First-principles data

| compound | symmetry | system | theory | D(E) averaged from about 0.2 eV below to about 0.2 eV above EF [states/eV per atom] | energy relative to the unstrained structure [meV per atom] | τ_shear [GPa] |
|---|---|---|---|---|---|---|
| NiNb2S4Se2 | C2/m | strained +1.2% in shear between [001] and [010] | r2SCAN+D3(BJ) | 0.175 | 0.204 | 0.276 |